amorphous GaZnO_x (Ga/Zn = 5/1), O atom (of a hydroxyl; neighbours Ga at 1.84 Å (which has 4 O), Zn at 2.08 Å (4 O); H at 0.981 Å; 0.98 Å from the defect) at interstitial H (charge +1; as a hydroxyl; nearest metals Ga at 2.4 Å, Zn at 2.5 Å, Ga at 3.0 Å, Ga at 3.1 Å and Ga at 3.2 Å) | r2SCAN ΔSCF (remark: a learned potential made the glass; without the cell's charged background, about 0.2 eV higher per unit of positive charge) | O 1s binding energy relative to the average for oxygen in the defect-free film: 1.66 eV
amorphous Si3N4 with 4.3 F and 4.3 NH per nm², etch step (*N)3SiF + CF4(g) → (*N)2SiF2 + *N(CF3) (CF4 breaking the Si-N back bond), at the Si that starts bonded to F at 1.58, N at 1.73, N at 1.77 and N at 1.80 Å, whose 1.73 Å bond breaks, 1.16 nm² cell | r2SCAN+rVV10 (remark: a structure isn't fully relaxed; one patch of a glass that a learned potential made; one site of one small amorphous model; the surface is metastable, as it has a lower form) | transition-state shift in the cell's outward dipole moment, referenced to the surface before the step: 0.40 e Å | Hirshfeld charge at the saddle point on the N atom taking part in the reaction: -0.34 e | Hirshfeld charge at the saddle point on the Si atom taking part in the reaction: 0.48 e | Hirshfeld charge at the saddle point on the C atom taking part in the reaction: 0.41 e | Hirshfeld charge at the saddle point on the F atom taking part in the reaction: -0.17 e